Calculated properties

Task: estimate the binary-encounter-Bethe (BEB) theory on G0W0 levels//ωB97X-D3(BJ) result for gaseous Ru(Me-amd)(CO)2 (name: dicarbonyl(N,N'-dimethylacetamidinato)ruthenium) (remark: not checked against measurements).
Answer: total electron-impact ionization cross section at 50 eV 26.6 Å², total electron-impact ionization cross section at 70 eV 28.4 Å², total electron-impact ionization cross section at 100 eV 28.0 Å², total electron-impact ionization cross section at 200 eV 22.7 Å², total electron-impact ionization cross section at 500 eV 13.6 Å² and total electron-impact ionization cross section at 1000 eV 8.33 Å²

Task: estimate the binary-encounter-Bethe (BEB) theory on G0W0 levels//ωB97X-D3(BJ) result for gaseous Fe(CO)4(PMe3) (name: tetracarbonyl(trimethylphosphine)iron) (remark: not checked against measurements).
Answer: total electron-impact ionization cross section at 50 eV 26.0 Å², total electron-impact ionization cross section at 70 eV 28.5 Å², total electron-impact ionization cross section at 100 eV 28.7 Å², total electron-impact ionization cross section at 200 eV 24.1 Å², total electron-impact ionization cross section at 500 eV 14.9 Å² and total electron-impact ionization cross section at 1000 eV 9.25 Å²

Task: estimate the binary-encounter-Bethe (BEB) theory on Hartree-Fock orbitals with an ωB97M-V threshold result for gaseous MgCp2(OH2) (name: aquabis(cyclopentadienyl)magnesium) (remark: not checked against measurements).
Answer: total electron-impact ionization cross section at 50 eV 26.1 Å², total electron-impact ionization cross section at 70 eV 27.3 Å², total electron-impact ionization cross section at 100 eV 26.3 Å², total electron-impact ionization cross section at 200 eV 20.7 Å², total electron-impact ionization cross section at 500 eV 12.0 Å² and total electron-impact ionization cross section at 1000 eV 7.28 Å²

Q: What does binary-encounter-Bethe (BEB) theory on G0W0 levels//ωB97X-D3(BJ) give for gaseous YO (name: yttrium monoxide) (remark: not checked against measurements)?
A: The total electron-impact ionization cross section at 50 eV is 7.75 Å², the total electron-impact ionization cross section at 70 eV is 7.80 Å², the total electron-impact ionization cross section at 100 eV is 7.40 Å², the total electron-impact ionization cross section at 200 eV is 5.77 Å², the total electron-impact ionization cross section at 500 eV is 3.38 Å² and the total electron-impact ionization cross section at 1000 eV is 2.05 Å².

Q: What does binary-encounter-Bethe (BEB) theory on G0W0 levels//ωB97X-D3(BJ) give for gaseous Zr(NH2) (name: amidozirconium) (remark: not checked against measurements; a ground state's spin is unsure)?
A: The total electron-impact ionization cross section at 50 eV is 10.4 Å², the total electron-impact ionization cross section at 70 eV is 10.1 Å², the total electron-impact ionization cross section at 100 eV is 9.33 Å², the total electron-impact ionization cross section at 200 eV is 6.95 Å², the total electron-impact ionization cross section at 500 eV is 3.93 Å² and the total electron-impact ionization cross section at 1000 eV is 2.35 Å².

Q: What does binary-encounter-Bethe (BEB) theory on G0W0 levels//ωB97X-D3(BJ) give for gaseous YCp2 (name: bis(cyclopentadienyl)yttrium) (remark: not checked against measurements)?
A: The total electron-impact ionization cross section at 50 eV is 29.4 Å², the total electron-impact ionization cross section at 70 eV is 30.3 Å², the total electron-impact ionization cross section at 100 eV is 28.8 Å², the total electron-impact ionization cross section at 200 eV is 22.3 Å², the total electron-impact ionization cross section at 500 eV is 12.9 Å² and the total electron-impact ionization cross section at 1000 eV is 7.74 Å².

Task: estimate the binary-encounter-Bethe (BEB) theory on G0W0 levels//ωB97X-D3(BJ) result for gaseous Ru(acac)2(CO) (name: bis(acetylacetonato)(carbonyl)ruthenium) (remark: not checked against measurements).
Answer: total electron-impact ionization cross section at 50 eV 39.0 Å², total electron-impact ionization cross section at 70 eV 41.8 Å², total electron-impact ionization cross section at 100 eV 41.4 Å², total electron-impact ionization cross section at 200 eV 33.8 Å², total electron-impact ionization cross section at 500 eV 20.3 Å² and total electron-impact ionization cross section at 1000 eV 12.4 Å²

Task: estimate the binary-encounter-Bethe (BEB) theory on G0W0 levels//ωB97X-D3(BJ) result for gaseous In(AsH3) (name: (arsine)indium) (remark: not checked against measurements).
Answer: total electron-impact ionization cross section at 50 eV 11.4 Å², total electron-impact ionization cross section at 70 eV 11.2 Å², total electron-impact ionization cross section at 100 eV 10.3 Å², total electron-impact ionization cross section at 200 eV 7.76 Å², total electron-impact ionization cross section at 500 eV 4.49 Å² and total electron-impact ionization cross section at 1000 eV 2.73 Å²